With HSE06 on r2SCAN geometries, we obtain for an O atom (bonded to 2 In and 1 Ga at 1.82 to 2.15 Å) in amorphous phase of In-Ga-Zn-O with 3:1:2 cation stoichiometry (defect-free, quenched sample 3) (remark: such values missed their lab check; a learned potential made the glass) a quadrupole coupling C_Q of ¹⁷O of 4.63 MHz.
Calculations on an O atom (bonded to 2 In, 1 Ga and 1 Zn; 2.79 Å from the defect) at interstitial H (charge -1; as H on metal; nearest metals In at 1.8 Å, Zn at 2.0 Å, Zn at 2.4 Å, Zn at 2.5 Å and In at 3.2 Å) in amorphous InGaZnO4 of low density (5.24 g/cm³) with HSE06 on r2SCAN geometries (remark: such values missed their lab check; a learned potential made the glass; usually not the lowest form at this charge) yield a quadrupole coupling C_Q of ¹⁷O of 4.55 MHz.
Calculations on an O atom (bonded to 1 In and 3 Zn at 1.91 to 2.15 Å) in amorphous phase of In-Ga-Zn-O with 1:1:4 cation stoichiometry (defect-free, quenched sample 1) with r2SCAN with semicore states (remark: such values missed their lab check; a learned potential made the glass) yield a quadrupole coupling C_Q of ¹⁷O of 2.78 MHz.
Calculations on an O atom (of a hydroxyl; neighbours Zn at 2.06 Å (which has 5 O), Ga at 2.08 Å (5 O), In at 2.12 Å (6 O); H at 0.997 Å; 1.0 Å from the defect) at interstitial H (charge +1; as a hydroxyl; nearest metals Zn at 2.5 Å, Ga at 2.5 Å, In at 2.6 Å, Ga at 2.7 Å and In at 2.8 Å) in amorphous phase of In-Ga-Zn-O with 2:1:1 cation stoichiometry with LAK on r2SCAN geometries (remark: such values missed their lab check; a learned potential made the glass) yield a quadrupole coupling C_Q of ¹⁷O of -4.69 MHz and a field-gradient asymmetry η of 0.20.
Calculations on an O atom (bonded to 3 In and 1 Ga at 1.98 to 2.29 Å) in amorphous phase of In-Ga-Zn-O with 4:1:1 cation stoichiometry (defect-free, quenched sample 4) with DFT-r2SCAN (remark: such values missed their lab check; a learned potential made the glass) yield a quadrupole coupling C_Q of ¹⁷O of -1.68 MHz and a field-gradient asymmetry η of 0.62.
With LAK on r2SCAN geometries, we obtain for an O atom (bonded to 2 In and 2 Zn at 1.97 to 2.15 Å) in amorphous In-Ga-Zn oxide (In:Ga:Zn = 4:2:3) (defect-free, quenched sample 6) (remark: such values missed their lab check; a learned potential made the glass) a quadrupole coupling C_Q of ¹⁷O of 1.55 MHz.
Calculations on an O atom (bonded to 3 Ga; 2.51 Å from the defect) at an O vacancy holding two H (charge 0; as two H on metals; the missing O was bonded to 2 Ga and 1 Zn; nearest metals Ga at 1.7 Å, Zn at 2.0 Å, Ga at 2.0 Å, Ga at 3.1 Å and In at 3.4 Å) in amorphous phase of In-Ga-Zn-O with 1:3:2 cation stoichiometry with HSE06 on r2SCAN geometries (remark: such values missed their lab check; a learned potential made the glass) yield a quadrupole coupling C_Q of ¹⁷O of 3.85 MHz.
Calculations on an O atom (bonded to 4 In; 3.08 Å from the defect) at interstitial H (charge -1; as H on metal; nearest metals In at 1.8 Å, In at 2.2 Å, In at 2.8 Å, In at 3.4 Å and In at 3.5 Å) in amorphous-phase In<sub>2</sub>O<sub>3</sub> with DFT-r2SCAN (remark: such values missed their lab check; a learned potential made the glass; usually not the lowest form at this charge) yield a quadrupole coupling C_Q of ¹⁷O of 1.51 MHz and a field-gradient asymmetry η of 0.64.
Calculations on an O atom (bonded to 1 In, 1 Ga and 2 Zn at 1.91 to 2.15 Å) (the lower in coupling of 2 such) in amorphous phase of In-Ga-Zn-O with 1:1:2 cation stoichiometry (defect-free, quenched sample 4) with r2SCAN with semicore states (remark: such values missed their lab check; a learned potential made the glass) yield a quadrupole coupling C_Q of ¹⁷O of -3.03 MHz.
Calculations on an O atom (bonded to 3 In and 1 Zn; 2.59 Å from the defect) at an O vacancy holding two H (charge +2; as one H on metal and a hydroxyl; the missing O was bonded to 2 In and 2 Zn; nearest metals In at 2.2 Å, In at 2.6 Å, Zn at 2.7 Å, Zn at 3.0 Å and In at 3.8 Å) in amorphous phase of In-Ga-Zn-O with 2:1:2 cation stoichiometry with HSE06 on r2SCAN geometries (remark: such values missed their lab check; a learned potential made the glass; the structure isn't a minimum in HSE06) yield a quadrupole coupling C_Q of ¹⁷O of 1.49 MHz.
With r2SCAN with semicore states, we obtain for an O atom (bonded to 3 In and 1 Zn at 1.99 to 2.33 Å) in amorphous phase of In-Ga-Zn-O with 3:1:1 cation stoichiometry (defect-free, quenched sample 3) (remark: such values missed their lab check; a learned potential made the glass) a quadrupole coupling C_Q of ¹⁷O of -3.01 MHz.